{"formula": "AuAg3La6", "sg": "Amm2, orthorhombic", "xc": "DFT-PBEsol", "bulk elastic modulus [GPa]": 45}
{"formula": "ScIn3GaN5", "sg": "Imm2", "xc": "DFT-PBEsol", "bulk elastic modulus [GPa]": 146}
{"formula": "In3AuNi2Y3", "sg": "P-62m, hexagonal", "xc": "DFT-PBEsol", "bulk elastic modulus [GPa]": 96}
{"formula": "YAu2Ga2", "sg": "P4/nmm", "xc": "DFT-PBEsol", "bulk elastic modulus [GPa]": 113}
{"formula": "Mg5S4Se", "sg": "I4/mmm, tetragonal", "xc": "DFT (LDA)", "bulk elastic modulus [GPa]": 80}
{"formula": "Al2Ga2S2TeSe3", "sg": "P1, triclinic", "xc": "PET-OMAD-S (machine-learned potential)", "bulk elastic modulus [GPa]": 30}
{"formula": "IrCr5", "sg": "P4/mmm, tetragonal", "xc": "SevenNet-l3i5 (machine-learned potential)", "bulk elastic modulus [GPa]": 195}
{"formula": "SiSnBi", "sg": "Cm, monoclinic", "xc": "SevenNet-l3i5 (machine-learned potential)", "bulk elastic modulus [GPa]": 37}
{"formula": "Mg2YPd4Al", "sg": "R-3m", "xc": "DFT-PBEsol", "bulk elastic modulus [GPa]": 110}
{"formula": "CrTiP", "sg": "P-62m, hexagonal", "xc": "PET-OMat-S (machine-learned potential)", "bulk elastic modulus [GPa]": 195}
{"formula": "BiSr2SbO6", "sg": "R3, rhombohedral", "xc": "DFT-r2SCAN", "bulk elastic modulus [GPa]": 105}
{"formula": "Sc2ZnAl2", "sg": "P4/mbm", "xc": "PET-OMat-S (machine-learned potential)", "bulk elastic modulus [GPa]": 77}
{"formula": "SrO3", "sg": "Aea2, orthorhombic", "xc": "MACE-MPA-0+D3(BJ) (machine-learned potential)", "bulk elastic modulus [GPa]": 68}
{"formula": "Cu2HfS3", "sg": "C2/m", "xc": "DFT-PBEsol", "bulk elastic modulus [GPa]": 62}
{"formula": "Zn4AuHf", "sg": "P6/mmm, hexagonal", "xc": "DFT-PBEsol", "bulk elastic modulus [GPa]": 125}
{"formula": "VNbNaScO7", "sg": "P1, triclinic", "xc": "PET-OMat-S (machine-learned potential)", "bulk elastic modulus [GPa]": 79}